{"formula": "(001)-oriented V10Mn surface", "sg": "C2/m", "case": "thickness t = 4.9 Å", "xc": "r2SCAN+rVV10", "remark": "doubtful", "specific surface energy [J m⁻²]": 2.87}
{"formula": "BaSb2B2O7", "sg": "R32", "case": "Al_B center, 1-in-6 replacement", "xc": "MACE-MPA-0 (machine-learned potential)", "energy of substitution [eV]": -1.51}
{"formula": "ScGa2AlO6", "sg": "C2/c", "xc": "HISS", "calculated band gap Eg [eV]": 6.10}
{"formula": "Ag3PSe4", "sg": "Pmn21", "case": "Sn_P center, 1-in-4 replacement", "xc": "DFT-PBEsol", "calculated largest gap near EF [eV]": 0.336, "calculated HOMO-LUMO gap [eV]": 0.000}